First-principles data

1. Na2ScInS4 in P2/m: r²SCAN volume 21 Å³/atom
2. monoclinic TiSn₇O₁₆ in C2: r2SCAN+rVV10 density 6.78 g/cm³, energy above competing phases 20 meV/atom, cohesive energy 5.23 eV/atom